{"compound": "Mg2Au5Zn", "space_group": "Pbam, no. 55", "method": "DFT-r2SCAN", "Re(ε) at 633 nm": -19, "optical dielectric constant (imaginary part, 633 nm)": 13}